DFT results

Q: What does r2SCAN give for Ga2Mg8Ru in #12?
A: The mean atoms-in-molecules (AIM) basin volume for Mg is 7.8 Å3, the mean atoms-in-molecules (AIM) basin volume for Ru is 60.9 Å3 and the mean atoms-in-molecules (AIM) basin volume for Ga is 45.2 Å3.